Simulation summary

Crystal, Method, Relative energy E_rel vs. the WC-type polymorph [meV per atom]
rock-salt tungsten mononitride, MACE-MPA-0 (machine-learned potential), 442.3